Q: What does HSE give for NiSi2P3 [Cm, no. 8] (ordered variant in Imm2)?
A: The density of states within about 0.4 eV of the Fermi level is 0.153 states/eV per atom.